First-principles data

crystal  case  theory  remark  result
O-vacancy defect with 2 added H near the interface of amorphous SiO₂ on amorphous InGaZnO₄, model 2  1.3 Å into the amorphous InGaZnO4 from interface 2  DFT-HSE06  one site in one model; not checked against measurements  binding energy (positive if bound) relative to 2 free H atoms (charge 0 before and after) 4.24 eV
O vacancy with 2 added H atoms near the amorphous Al₂O₃/amorphous InGaZn₄O₇ interface  2.2 Å into the amorphous InGaZn4O7 from interface 1  DFT-HSE06  one site in one model; a lower structure may be missing; the passivant doesn't stay bonded at the defect; includes a wider rearrangement of the stack; not checked against measurements  binding energy (positive if bound) relative to 2 free H atoms (Fermi level at the VBM of amorphous InGaZn4O7) 9.46 eV; binding energy (positive if bound) relative to 2 free H atoms (Fermi level at mid-gap of amorphous InGaZn4O7) 6.98 eV
O vacancy with 2 added H atoms near the amorphous HfO₂/amorphous InGaZn₄O₇ interface  1.8 Å into the amorphous InGaZn4O7 from interface 1  DFT-r2SCAN  one site in one model; a lower structure may be missing; its depth differs with its charge; not checked against measurements  binding energy (positive if bound) relative to 2 free H atoms (charge +2 before and after) 4.94 eV
O vacancy with 2 added H atoms near the amorphous Al₂O₃/amorphous SiO₂ interface  0.6 Å into the amorphous Al2O3 from interface 1  DFT-HSE06  one site in one model; a lower structure may be missing; the passivant doesn't stay bonded at the defect; includes a wider rearrangement of the stack; an unsure charge correction; its depth differs with its charge; not checked against measurements  binding energy (positive if bound) relative to 2 free H atoms (Fermi level at the VBM of amorphous Al2O3) 9.43 eV
O vacancy with 2 added H atoms near the amorphous Al₂O₃/amorphous InGa₃Zn₂O₈ interface  0.7 Å into the amorphous Al2O3 from interface 1  DFT-r2SCAN  one site in one model; a lower structure may be missing; the passivant doesn't stay bonded at the defect; includes a wider rearrangement of the stack; an unsure charge correction; not checked against measurements  binding energy (positive if bound) relative to 2 free H atoms (Fermi level at the VBM of amorphous InGa3Zn2O8) 9.10 eV; binding energy (positive if bound) relative to 2 free H atoms (Fermi level at mid-gap of amorphous InGa3Zn2O8) 7.39 eV; binding energy (positive if bound) relative to 2 free H atoms (Fermi level at the CBM of amorphous InGa3Zn2O8) 5.68 eV
O vacancy with 2 added H atoms near the amorphous HfO₂/amorphous In₃GaZn₂O₈ interface  0.5 Å into the amorphous In3GaZn2O8 from interface 1  DFT-r2SCAN  one site in one model; not checked against measurements  binding energy (positive if bound) relative to 2 free H atoms (Fermi level at the CBM of amorphous In3GaZn2O8) 5.21 eV
an O vacancy with added 2 H near the interface of amorphous Al2O3 on bixbyite In2O3(001)  0.0 Å into the bixbyite In2O3 from interface 1  DFT-HSE06  one site in one model; the passivant doesn't stay bonded at the defect; a nearby site is lower; a lower state of another sort isn't counted; its depth differs with its charge; not checked against measurements  binding energy (positive if bound) relative to 2 free H atoms (Fermi level at the VBM of bixbyite In2O3) 8.79 eV; binding energy (positive if bound) relative to 2 free H atoms (Fermi level at mid-gap of bixbyite In2O3) 6.19 eV
an O vacancy with added 2 H near the interface of amorphous HfO2 on amorphous InGa3Zn2O8  6.3 Å into the amorphous InGa3Zn2O8 from interface 1  DFT-r2SCAN  one site in one model; a nearby site is lower; a lower state of another sort isn't counted; a lower structure may be missing; the passivant doesn't stay bonded at the defect; the defect moves or rebonds away from this site; includes a wider rearrangement of the stack; not checked against measurements  binding energy (positive if bound) relative to 2 free H atoms (Fermi level at the VBM of amorphous InGa3Zn2O8) 9.41 eV; binding energy (positive if bound) relative to 2 free H atoms (Fermi level at mid-gap of amorphous InGa3Zn2O8) 7.70 eV
an O vacancy with added 2 H near the interface of amorphous HfO2 on amorphous In2O3  1.3 Å into the amorphous In2O3 from interface 1  HISS  one site in one model; a nearby site is lower; a lower state of another sort isn't counted; a lower structure may be missing; not checked against measurements  binding energy (positive if bound) relative to 2 free H atoms (charge +2 before and after) 4.64 eV